Calculated properties

We ran PBEsol on HfTa3SiC2 (Cmcm) (remark: without LO-TO splitting) and found that its maximum zone-center phonon frequency (no LO-TO splitting) is 671 cm^-1.
We ran MACE-MPA-0 (machine-learned potential) on TiCrNb2C4 (C2/m) (remark: without LO-TO splitting) and found that its maximum zone-center phonon frequency (no LO-TO splitting) is 670 cm^-1.